Task: estimate the DFT (LDA) result for a neutral Sb interstitial in Sb4SeTe5 (space group P-1) (30-atom cell, from the pure elements) (remark: doubtful: it includes the strain energy of another functional's geometry).
Answer: defect formation enthalpy ΔHf 1.85 eV

Q: What does PBE+D3(BJ) give for a sheet of TiVP2S6 (space group C2) (1 layer) (remark: doubtful)?
A: The electronic density of states near the Fermi level (within about 0.2 eV) is 0.288 states/eV per atom, the spin polarization near EF is -99.93 % and the maximum local spin moment is 1.919 Bohr magnetons.

Q: What does HSE06@PBE give for a sheet of CdCl2 (space group R-3m) (2 layers)?
A: The CBM depth below vacuum is 3.86 eV.

Task: estimate the DFT (LDA) result for a two-dimensional structure of Zn6P3I2Cl (remark: doubtful).
Answer: IP 4.07 eV

Q: What does PET-OMAD-S (machine-learned potential) give for monoclinic Hg4Zn2S3Te3 (space group Pm)?
A: The formation energy is -0.26 eV per atom.

Task: estimate the DFT (PBE) result for rhombohedral ordered InP0.5As0.5 (11-20) (space group R-3m) (film thickness 9.8 Å).
Answer: calculated Eg 0.00 eV

Q: What does PBE+D3(BJ) give for a two-dimensional structure of rhombohedral ordered TiCl1.5Br1.5 (space group R3) (N = 2 layers)?
A: The average distance from each atom to its closest neighbor is 2.476 Å, the thickness between the outermost atoms is 8.964 Å and the average interlayer spacing is 6.049 Å.

Task: estimate the PBE+D3(BJ) result for a two-dimensional structure of hexagonal indium monotelluride (InTe) (space group P6_3/mmc) (1L).
Answer: CBM depth below vacuum 3.87 eV

Q: What does LAK give for a neutral N vacancy (site 6 of 8) in Ge5SiN8 (space group Pm) (28-atom cell) (remark: doubtful)?
A: The M_tot per cell is 0.475 Bohr magnetons and the maximum local spin moment is 0.115 Bohr magnetons.

Q: What does MACE-MPA-0+D3(BJ) (machine-learned potential) give for monoclinic In8Ga2PNAs8 (space group C2)?
A: The volume per atom is 25.6 Å3/atom.

Q: What does HSE06@PBE give for the (100) surface of HfGeO4 (space group I-4m2) (7.7 Å film)?
A: The IP is 7.98 eV.

Task: estimate the PET-OMat-S (machine-learned potential) result for the (100) surface of Ga4AlAs5 (space group Imm2) (6.0 Å film).
Answer: surface energy γ 0.62 J/m^2

Q: What does DFT (PBE) give for orthorhombic Cs2Ni3Se4 (110) (space group Fmmm) (film thickness 5.4 Å)?
A: The IP is 2.88 eV.

Task: estimate the DFT (PBEsol) result for rhombohedral SrZrO2 (11-20) (space group R3m) (film thickness 5.5 Å).
Answer: CBM depth below vacuum 2.66 eV

Task: estimate the DFT (r2SCAN) result for monoclinic ordered Mg0.5Zn0.5Cl2 (space group Pc).
Answer: crystal density 2.401 g/cm^3, average distance from each atom to its closest neighbor 2.284 Å, lattice parameter a 6.199 Å, b 6.527 Å, c lattice constant 10.04 Å and lattice angle β of the conventional cell 128.0 degrees

In experiments on Si (Fd-3m), the band gap is 1.11 eV (diamond, 298 K).
Task: estimate the HSEsol result for diamond cubic silicon.
Answer: calculated Eg 1.13 eV